Simulation summary

crystal; case; theory; remark; result
O-deficient site (V_O) with added S close to the a-SiO2/a-InGaZnO4 interface; 6.4 Å into the amorphous InGaZnO4 from interface 1; DFT-HSE06; "one site in one model; a metastable level; the glass itself may hold the carrier; this method missed its lab check"; ε(+1/0) − E_VBM, a-InGaZnO4 0.84 eV
C_O near the a-Al2O3/a-InGaZnO4 interface; 6.3 Å into the amorphous InGaZnO4 from interface 2; HISS; "one site in one model; one charge is only metastable; the glass itself may hold the carrier; includes a wider rearrangement of the stack; a lower state of another sort isn't counted; an unsure charge correction; the same calculation in HSE06 missed its lab check"; ε(+6/+4) − E_VBM, a-InGaZnO4 4.29 eV
Al on Ga's site with added F near the interface of amorphous HfO2 on amorphous InGaZnO4; 1.0 Å into the amorphous InGaZnO4 from interface 1; DFT-r2SCAN; "one site in one model; a metastable level in HSE06; the glass itself may hold the carrier; the passivant doesn't stay bonded at the defect; includes a wider rearrangement of the stack; the same calculation in HSE06 missed its lab check"; ε(0/-1) − E_VBM, a-InGaZnO4 0.88 eV